Simulation summary

crystal  symmetry  method  result
V2Cr2C3  Cmcm  DFT (r2SCAN)  B0 236 GPa
ordered In₀.₅Ga₀.₅O  R3̄m  RPA on RPBE's orbitals, for r2SCAN+rVV10's lowest face  RPA surface energy 0.66 J/m^2